[DFT (LDA)] norsethite BaMgC2O6(11-20) (space group R-3m, #166), t_film = 7.5 Å (remark: doubtful: it includes the strain energy of another functional's geometry): surface energy = 1.03 J/m²
[DFT-PBE] MoGeSi (space group Pmn21), (100) surface, 3.4 Å film: density of states within about 0.2 eV of the Fermi level = 0.587 states/eV per atom
[DFT (LDA)] As2 Ga3 P1(010) (space group Imm2, #44), t_film = 6.0 Å: electron affinity = 5.00 eV
[PBE+D3(BJ)] Se6 Sn2 Ti1 (space group C2/m, #12), 2D sheet, N = 2 layers: mean distance to the nearest neighbour = 2.632 Å, height between the outermost atoms = 9.363 Å, mean spacing of the layers = 5.985 Å
[DFT-PBE] Cu2 S1 Se1 (space group P3m1, #156), Sb substituting for Se (site 3 of 3), doped with 16.7% antimony: lattice constant a = 3.873 Å, lattice constant c = 17.36 Å, mean distance from the doped site to its 5 nearest neighbours = 2.618 Å, change in volume per atom = 0.745 %
[DFT (LDA)] Na2PtH6 (space group Fm-3m), (110) surface, 7.7 Å film (remark: doubtful: it includes the strain energy of another functional's geometry): surface energy = 0.34 J/m²
[DFT (LDA)] ε-Ag3Sn(100), t_film = 7.2 Å: density of states within about 0.2 eV of the Fermi level = 0.299 states/eV per atom
[DFT-PBE] ScAu2 (space group I4/mmm), (100) surface, 7.0 Å film: work function = 3.48 eV
[PET-OMAD-S (machine-learned potential)] C4 Si3 Sn1 (space group R3m, #160): volume = 11.7 Å³ per atom
[DFT-PBE] Si3C (space group P-4m2): lattice constant a = 3.438 Å, lattice constant c = 5.026 Å
[DFT-PBEsol] Al1 As6 In7 Sb2 (space group Pm, #6), neutral As vacancy defect (site 6 of 6), 32-atom host supercell: calculated gap between filled and empty levels = 0.000 eV
[DFT-PBE] Mn1 Pt1 Sb1(110) (space group F-43m, #216), t_film = 6.6 Å: work function = 4.53 eV
[PET-OMAD-S (machine-learned potential)] Ir1 Pd1 (space group R-3m, #166): energy of formation = 0.03 eV per atom
[LAK] A15 trichromium silicide, Al substituting for Si, on 1 of 8 sublattice sites (remark: doubtful: it includes the strain energy of another functional's geometry): substitution energy = 0.96 eV
[PBE+D3(BJ)] S1 Se1 Ti1 (space group R3m, #160), 2D sheet, N = 2 layers (remark: doubtful: the smearing may have much effect on the result): calculated smallest direct gap = 0.599 eV
[SevenNet-l3i5 (machine-learned potential)] Na2Ta2S5O (space group I4/mmm): bulk modulus = 100 GPa
[DFT (r2SCAN)] Pb2 Se1 Te1 (space group P-1, #2), Sb substituting for Se, on 1 of 8 sublattice sites: mean distance from the doped site to its 6 nearest neighbours = 3.159 Å
[DFT-PBEsol] face-centered cubic lithium(110), t_film = 6.1 Å: mean distance to the nearest neighbour = 2.996 Å, distance between the film's outermost nuclei = 4.579 Å, shortest distance between two atoms = 2.996 Å
[SCAN] Ge4 Ni4 Pd3 Si1 (space group Fmm2, #42): density of states within about 0.4 eV of the Fermi level = 0.398 states/eV per atom
[DFT-PBEsol] Al2 C1 Te1 (space group R3m, #160): elastic constant C44 = 19.30 GPa
[DFT-PBEsol] B1 cadmium oxide(110), t_film = 5.0 Å: density of states within about 0.2 eV of the Fermi level = 0.307 states/eV per atom
[PET-OMat-S+D3(BJ) (machine-learned potential)] Br1 Cl1 N2 Zr2 (space group R3m, #160), 2D sheet, N = 2 layers: cleavage energy = 0.31 J/m²
[r²SCAN+rVV10] Mo2 Nb2 Se5 Te3 (space group Pm, #6), neutral Se vacancy defect (site 5 of 5), 24-atom host supercell (remark: doubtful: the average over energy may be far from the value at the Fermi level itself, and can even change the other way): density of states within about 0.4 eV of the Fermi level = 0.301 states/eV per atom
[EAM (force field)] Al1 Cu1(11-20) (space group R-3m, #166), t_film = 5.6 Å: surface energy = 1.43 J/m²
[DFT (LDA)] Si2CGe (space group R3m), (11-20) surface, 5.0 Å film: work function = 4.94 eV
[hybrid DFT (HSE06)] potassium phosphide (space group P63/mmc, #194): calculated band gap = 0.80 eV
[SCAN] As1 Ga3 P2(010) (space group Imm2, #44), t_film = 17.8 Å: calculated smallest direct gap = 1.553 eV
[DFT-PBEsol] Cu1 Ni3, (111)-oriented film, around 8 angstroms thick, outermost copper swapped out for cobalt: net moment = 0.68 μB per atom
[DFT (LDA)] Al1 In1 O3 (space group R3c, #161), Ge substituting for In, on 1 of 8 sublattice sites: lattice constant a = 5.091 Å, lattice constant c = 13.20 Å, mean distance from the doped site to its 6 nearest neighbours = 2.067 Å, change in volume per atom = -0.276 %
[DFT (r2SCAN)] Co1 Ge1 Pd1(100) (space group P4/nmm, #129), t_film = 8.9 Å (remark: doubtful): work function = 4.56 eV
[HSE06@PBE] Pb3 S2 Se1(100) (space group Imm2, #44), t_film = 8.6 Å: electron affinity = 3.43 eV
[DFT (r2SCAN)] SrBi3 (space group Pm-3m), (111) surface, 14.4 Å film (remark: doubtful: it includes the strain energy of another functional's geometry): surface energy = 0.38 J/m²